[HfF₃(H₂O)₅]⁺(aq) (eight-coordinate dodecahedral, singlet spin state) was studied in B3LYP-D4/C-PCM with no outer waters (remark: a structure keeps a stray imaginary mode), where its smallest bond length between Hf and F equals 1.987 Å, its greatest distance from Hf to a bonded F atom equals 2.010 Å, its shortest Hf–O_w bond distance equals 2.290 Å and its maximum Hf–O(water) bond length equals 2.357 Å.
an N vacancy near the Si₃N₄/GaN interface, polar faces of GaN (1.4-Å depth in GaN relative to interface 1, (0001) (Ga-polar) GaN face adjoining Si₃N₄, bonded to 4 Ga atoms) was studied in HSE06 (remark: one site in one model; this method missed its lab check), where its optical (vertical) defect level for charge +1 → 0, referenced to the valence band edge of GaN equals 3.62 eV, its reorganisation energy released in charge state 0 after vertical charge transition from +1 equals 0.60 eV, its optical (vertical) defect level for charge 0 → +1, referenced to the valence band edge of GaN equals 2.25 eV, its reorganisation energy released in charge state +1 after vertical charge transition from 0 equals 0.77 eV and its ΔQ (+1/0) equals 2.8 amu^½ Å.
Within r2SCAN + Boltzmann transport with a constant relaxation time, Zr₂InC MAX phase [No. 194] (r2SCAN-relaxed structure) (remark: this method missed its lab check on Hall coefficients for a constant mean free path; the mean Hall coefficient's sign depends on the scattering that is assumed; so anisotropic that a polycrystal's value can lie far from the mean) is found to have a normal Hall coefficient at 295 K (low field along a, negative for n-type conduction) of -4.05 ×10⁻¹⁰ m³/C, a R_H (ordinary, B → 0, B ∥ c, T = 295 K, negative if electron-like) of 2.41 ×10⁻¹⁰ m³/C and a low-field ordinary Hall constant at 295 K, averaged over field directions (positive if hole-like) of -1.90 ×10⁻¹⁰ m³/C.
V_P in InP (charge 0, spin 1/2, about D2d symmetry, nucleus: In with 4 P at 2.56 to 2.57 Å, 4.33 Å from the atom with the most spin, mean of 8 alike) was studied in DD-PBE0 on HSE06 geometries (remark: this charge is never the stable one; a mean over unlike nuclei or directions), where its spin density integrated over the atom's Voronoi cell equals 0.009 electrons.
An H atom (neighbours Zn at 1.63 Å (which has 3 O), Zn at 1.71 Å (3 O); nearest O at 2.60 and 2.69 Å) at interstitial H (charge -1; as H on metal; nearest metals Zn at 1.6 Å, Zn at 1.7 Å, Zn at 2.5 Å, Zn at 2.9 Å and Zn at 3.1 Å) in amorphous InGaZnO4 of low density (5.53 g/cm³) was studied in LAK on r2SCAN geometries (remark: such values missed their lab check, which had only other elements; a learned potential made the glass; usually not the lowest form at this charge; includes a lasting rearrangement of the glass), where its ²H quadrupole coupling constant C_Q equals 0.054 MHz and its electric-field-gradient (EFG) asymmetry η equals 0.71.
Within scalar-relativistic MP2, an isolated pair of neutral N and Br atoms (lowest electronic state found, spin-unrestricted) (remark: less sure, as one determinant describes the pair poorly; unlike r2SCAN's) is found to have a 2M_S at R = 0.3 Å of 4.
The reaction HF(g) → HF(surface, split or whole) on rearranged form of amorphous SiO2 with F, after adsorbing 2.8 HF per nm² (1.45 nm² cell) was studied in RPBE//r2SCAN+rVV10 (remark: not checked against measurements; a rebuilt layer, which a real surface needn't reach; one patch of a glass that a learned potential made), where its coverage-averaged reaction energy, 0 → this coverage equals -0.51 eV and its interval-averaged reaction energy (coverage from 1.4/nm² to the current coverage) equals -0.28 eV.
W_Ir in Ir [No. 225] was studied in RPBE on r2SCAN geometries (remark: not checked against measurements), where its heat of solution of W from bulk tungsten equals -1.26 eV.